Conduction electrons in AlGaCu2Se2S2 (C2) was studied in r2SCAN with spin–orbit coupling, where its Seebeck coefficient at 900 K (doping 1e+18 per cm³) equals -434 μV/K, its Seebeck coefficient at 900 K (doping 1e+19 per cm³) equals -245 μV/K and its Seebeck coefficient at 900 K (doping 1e+20 per cm³) equals -115 μV/K.

Within r2SCAN with spin–orbit coupling, conduction electrons in SrTa2O11P2 (R-3m) is found to have a Seebeck coefficient at 900 K (doping 1e+18 per cm³) of -710 μV/K, a Seebeck coefficient at 900 K (doping 1e+19 per cm³) of -513 μV/K, a Seebeck coefficient at 900 K (doping 1e+20 per cm³) of -323 μV/K and a Seebeck coefficient at 900 K (doping 1e+21 per cm³) of -176 μV/K.

Conduction electrons in VCuK2S4 (Fddd) was studied in HSE06 with spin–orbit coupling, where its Seebeck coefficient at 900 K (doping 1e+18 per cm³) equals -783 μV/K, its Seebeck coefficient at 900 K (doping 1e+19 per cm³) equals -584 μV/K, its Seebeck coefficient at 900 K (doping 1e+20 per cm³) equals -386 μV/K and its Seebeck coefficient at 900 K (doping 1e+21 per cm³) equals -190 μV/K.

P-type conduction in KH3FPO4 (P2_1/c) was studied in HSE06 with spin–orbit coupling (remark: The holes are so heavy that they may hop rather than move in bands, which the calculation assumes), where its Seebeck coefficient at 900 K (doping 1e+18 per cm³) equals 891 μV/K, its Seebeck coefficient at 900 K (doping 1e+19 per cm³) equals 692 μV/K, its Seebeck coefficient at 900 K (doping 1e+20 per cm³) equals 494 μV/K and its Seebeck coefficient at 900 K (doping 1e+21 per cm³) equals 295 μV/K.